Calculated properties

| Crystal | System | Method | Remark | Result |
|---|---|---|---|---|
| the reaction AlH(CH3)2* → Al(CH3)2* + H* on Al/Sc-terminated Al3Sc(111) precovered with 5.2 I per nm² | 1.16 nm² cell | rev-vdW-DF2 | - | TS Al···H distance (bond cleavage) 1.95 Å; ν_imag of the transition state (magnitude, slab frozen) 78 1/cm; net Bader charge of the adsorbate at the transition state -0.19 e; ΔZPE‡ (forward) -0.02 eV |
| reaction AlH3(N(CH3)3)* → AlH2(N(CH3)3)* + H* on Al-terminated Al3Ta(110) precovered with 7.2 Br per nm² | supercell area of 1.4 nm² | rev-vdW-DF2 | the layer has a lower arrangement that the search missed; the surface itself rearranges; may include a further rebuilding of the surface | TS Al···H distance (bond cleavage) 2.33 Å; ν_imag of the transition state (magnitude, slab frozen) 240 1/cm; net Bader charge of the adsorbate at the transition state -0.72 e; ΔZPE‡ (forward) 0.00 eV |
| AlH(CH3)(ads) → Al(CH3)(ads) + H(ads) on Al-terminated Ni2Al3(10-11) | - | rev-vdW-DF2 | - | TS Al···H distance (bond cleavage) 3.01 Å; ν_imag of the transition state (magnitude, slab frozen) 281 1/cm; ΔZPE‡ (forward) -0.05 eV |